First-principles data

one Sr atom on free-standing graphene with a divacancy whose 4 rim atoms each carry one H (where it lands, in a periodic sheet of 74 atoms) was studied in r2SCAN+rVV10, where its work function (on the atom's side) equals 2.93 eV.
A C atom (in C3H9Si; bonded to 3 H and Si; one of 3 alike) of the adsorbed product of the step O-H* + SiMe3(NMe2) → O-SiMe3* + HNMe2 on hydroxylated hexagonal La2O3(0001) surface at a coverage of 10.0 OH nm⁻² (coverage 0.83 × 10¹⁴ cm⁻²) was studied in r2SCAN on r2SCAN+rVV10 geometries (remark: one of several forms of this termination; the surface is metastable, as it has a lower form; the product may have lower forms), where its Bader charge of C (ground state) equals -0.72 e and its range of the initial-state C 1s shifts over the like atoms (highest less lowest) equals 0.24 eV.